Calculated properties

Within HSE06 hybrid DFT, a Be_As center in monoclinic As2Se3 (4e Wyckoff site, 3 Se neighbours, mean distance 2.42 Å) (remark: a further charge may be stable; not checked against measurements) is found to have a highest thermodynamically stable charge state of 1 e and a lower limit of the stable charge states of -1 e. Within r2SCAN with HSE06 band edges, a Mn_In center in ordered In0.5Al0.5P in No. 115 (remark: this method missed its lab check) is found to have a highest thermodynamically stable charge state of 1 e and a lower limit of the stable charge states of -1 e.